Computed values

When the (12-30) surface of CsMo3S3 in P63/m is calculated with r2SCAN+rVV10, the E$_{surf}$ is 0.37 J/m^2.
We ran Boltzmann equation in the hybrid HSE06, with O's mass set to 40 on delafossite CuRhO2 in R-3m (temperature: 300, mass of: O, mass: 40.0) and found that its proportion of lattice thermal conductivity due to interband phonon tunnelling at 300 K (Boltzmann transport, HSE06, modified mass for one element) is 0.11 %, its four-phonon scattering fraction for heat-carrying phonons at 300 K (BTE, HSE06, one element's mass changed) is 11.7 %, its κ$_L$-weighted median phonon MFP at 300 K (HSE06 BTE, one element's atomic mass modified) is 100.8 nm, its κ$_{lat}$(300 K) along the a axis from the BTE with HSE06 force constants and mass substitution on one element is 77.15 W/mK, its BTE-calculated LTC along the b axis at 300 K using the HSE06 hybrid functional with one element assigned a different mass is 77.15 W/mK and its HSE06 phonon thermal conductivity in the c direction at 300 K from the Boltzmann transport equation with the mass of one atomic species changed is 63.69 W/mK.
When ZrIr$_2$CdBi$_2$ in I$\bar{4}$2d is calculated with r2SCAN+rVV10, the ΔH$_f$ is -0.31 eV per atom.
We ran HSE06 on Ag$_5$Mn$_4$Ga$_5$CrTe$_{15}$ in Cm and found that its ΔH$_f$ is -0.47 eV per atom.
We ran anisotropic Eliashberg theory in r2SCAN on ZrB$_{12}$ in Fm$\bar{3}$m (spin-orbit: if heavy) and found that its r2SCAN superconducting critical temperature from the anisotropic Eliashberg equations with any spin–orbit coupling (SOC) correction applied is 5.2 K.
When YCuZn4 in P-6m2 is calculated with PBEsol, the calculated band-gap energy is 0.00 eV.
We ran r2SCAN on the (041) surface of Pb2Ta2O7 in Cmc21 and found that its E$_{surf}$ is 0.67 J/m^2.
We ran r2SCAN+rVV10 on Rb$_4$Cu$_7$Se$_7$ in C222$_1$ and found that its theoretical density is 4.06 g/cm3, its cohesion energy is 3.38 eV per atom and its total DOS at the Fermi energy is 0.253 per eV per atom.